{"compound": "Lu3Pt5Si", "space_group": "P-62m", "method": "DFT (PBE)", "net magnetic moment [μB per atom]": 0.00}
{"compound": "Mg2TiB6", "space_group": "P6/mmm", "method": "DFT (PBE)", "shear modulus [GPa]": 169, "Young's modulus [GPa]": 386}
{"compound": "WC-type BRu", "method": "DFT (PBE)", "net magnetic moment [μB per atom]": 0.00}
{"compound": "CrMo2Si6", "space_group": "Fmmm", "method": "r2SCAN meta-GGA", "volume [Å³ per atom]": 12.8}